Computed values

When the oxidative addition Rh(CH₂CHCH₂)(CO)₂(g) + Cl₂(g) → Rh(CH₂CHCH₂)Cl₂(CO)₂(g) is calculated with PBE0-D3(BJ) on a saddle from the learned potential OrbMol-v2 (remark: not checked against measurements; DFT didn't confirm this saddle), the electronic energy of the singlet transition state relative to the separated reactants is 55.4 kJ/mol.

We ran PW6B95-D3(BJ) on a saddle from the learned potential OrbMol-v2 on the reaction of PtCl₂(CO)₂ with PH₃ to form Pt(PH₂)Cl(CO)₂ and HCl in the gas phase (remark: not checked against measurements; DFT didn't confirm this saddle) and found that its saddle-point electronic energy relative to the reactant asymptote on the singlet PES (step 2 of 2) is 66.2 kJ/mol.

We ran PW6B95-D3(BJ) on a saddle from the learned potential OrbMol-v2 on the reaction of IrH(CO)₄ with HI to form IrI(CO)₄ and H₂ in the gas phase (remark: not checked against measurements; DFT didn't confirm this saddle) and found that its electronic energy of the singlet transition state relative to the separated reactants is 126.0 kJ/mol.

We ran PW6B95-D3(BJ) on a saddle from the learned potential OrbMol-v2 on the reaction of IrClF₅ with HCl to form IrCl₂F₄ and HF in the gas phase (remark: not checked against measurements; DFT didn't confirm this saddle; strong spin-orbit coupling is left out) and found that its transition-state electronic energy relative to the separated reactants (quartet path, step 1 of 2) is 18.8 kJ/mol.

We ran PBE0-D3(BJ) on a saddle from the learned potential OrbMol-v2 on the gas-phase abstraction In(CH3)3 + Br → In(CH2)(CH3)2 + HBr (remark: not checked against measurements; DFT didn't confirm this saddle) and found that its relative electronic energy of the doublet TS (separated reactants = 0) is 6.9 kJ/mol.

We ran PW6B95-D3(BJ) on a saddle from the learned potential OrbMol-v2 on the reaction of RhHCl₂ with H₂ to form RhH₂Cl and HCl in the gas phase (remark: not checked against measurements; DFT didn't confirm this saddle) and found that its transition-state electronic energy relative to the separated reactants, triplet path is 72.0 kJ/mol.

When the gas-phase ligand exchange Mo(CH2CHCH2)Cp(CO)2 + Al(CH3)3 → Mo(CH3)Cp(CO)2 + Al(CH2CHCH2)(CH3)2 is calculated with r2SCAN-D4 on a saddle from the learned potential OrbMol-v2 (remark: not checked against measurements; DFT didn't confirm this saddle), the saddle-point electronic energy relative to the reactant asymptote on the singlet PES (step 1 of 2) is 119.3 kJ/mol.

When the reaction of IrHF₅ with H₂ to form IrH₂F₄ and HF in the gas phase is calculated with PW6B95-D3(BJ) on a saddle from the learned potential OrbMol-v2 (remark: not checked against measurements; DFT didn't confirm this saddle; a far lower saddle may exist; strong spin-orbit coupling is left out), the transition-state electronic energy relative to the separated reactants (doublet path, step 2 of 2) is 34.2 kJ/mol.

When the gas-phase oxidative addition Ir(EtCp)(CO) + NH3 → IrH(EtCp)(NH2)(CO) is calculated with r2SCAN-D4 on a saddle from the learned potential OrbMol-v2 (remark: not checked against measurements; DFT didn't confirm this saddle; strong spin-orbit coupling is left out), the transition-state electronic energy relative to the separated reactants, triplet path is 129.2 kJ/mol.

We ran PW6B95-D3(BJ) on a saddle from the learned potential OrbMol-v2 on the gas-phase insertion Pt(CH3)3Cp + SiCl2 → Pt(SiCl2CH3)(CH3)2Cp (remark: not checked against measurements; DFT didn't confirm this saddle) and found that its electronic energy of the singlet transition state relative to the separated reactants is 74.5 kJ/mol.

We ran PBE0-D3(BJ) on a saddle from the learned potential OrbMol-v2 on Ti(CH₃)Cl₃ + SiCl₂ → Ti(SiCl₃)(CH₃)Cl₂ (insertion, gas phase) (remark: not checked against measurements; DFT didn't confirm this saddle) and found that its electronic energy of the singlet transition state relative to the separated reactants is -30.1 kJ/mol.

When the gas-phase ligand exchange TaBr5 + TiCl4 → TaBr4Cl + TiBrCl3 is calculated with r2SCAN-D4 on a saddle from the learned potential OrbMol-v2 (remark: not checked against measurements; DFT didn't confirm this saddle), the saddle-point electronic energy relative to the reactant asymptote on the singlet PES (step 1 of 2) is -15.4 kJ/mol.